Simulation summary

According to DFT (r2SCAN), LaRuOsSi2 (space group P4/nmm, #129) has a formation energy from the elements of -0.70 eV/atom.
According to r2SCAN+U, Fe2RhBO6 (space group P2_12_12_1, #19) has a formation energy from the elements of -1.76 eV/atom.
At the r2SCAN+rVV10 level, Sr6Zn2As2Se5 (space group R-3m, #166) shows a formation energy from the elements of -1.85 eV/atom.
At the DFT (r2SCAN) level, CuGe64 (space group R-3m, #166) shows a formation energy from the elements of 0.03 eV/atom.
At the DFT (r2SCAN) level, MgThN2 (space group R-3m, #166) shows a formation energy from the elements of -1.33 eV/atom.
According to r2SCAN+rVV10, Tl4MgTe3 (space group I4/mcm, #140) has a formation energy from the elements of -0.45 eV/atom.
At the DFT (r2SCAN) level, VRuPd (space group P4/nmm, #129) shows a formation energy from the elements of -0.16 eV/atom.
At the DFT (r2SCAN) level, MnGa15As15Se (space group Cm, #8) shows a formation energy from the elements of -0.32 eV/atom.
In the lab, V2O5 (Pmmn) shows a formation enthalpy of -1551.3 kJ/mol, or -2.2969 eV/atom (298 K). At the r2SCAN+D4 level, V2O5 (vanadium(V) oxide) (space group C2/m, #12) shows a formation energy from the elements of -2.47 eV/atom.
According to DFT (r2SCAN), RbB4CN3 (space group C2/c, #15) has a formation energy from the elements of -1.01 eV/atom.
According to r2SCAN+U+rVV10, NiSe2O7 (space group P-1, #2) has a formation energy from the elements of -0.78 eV/atom.
Measurements on In2S3 (I41/amd) find a formation enthalpy of -85 kcal/mol (298 K). According to r2SCAN+rVV10, In2S3 (indium(III) sulfide) (space group Ia-3, #206) has a formation energy from the elements of -0.73 eV/atom.
Experiment gives MoB2 (phase not stated) a formation enthalpy of -23 kcal/mol (298 K). At the DFT (r2SCAN) level, β-MoB2 (space group R-3m) shows a formation energy from the elements of -0.45 eV/atom.
According to r2SCAN+rVV10, TiTaTe4 (space group P2/m, #10) has a formation energy from the elements of -0.61 eV/atom.
According to r2SCAN+rVV10, OsGe2 (osmium digermanide) (space group C2/m, #12) has a formation energy from the elements of -0.07 eV/atom.
According to DFT (r2SCAN), TlTi5O4Te2 (space group P4/mmm, #123) has a formation energy from the elements of -2.06 eV/atom.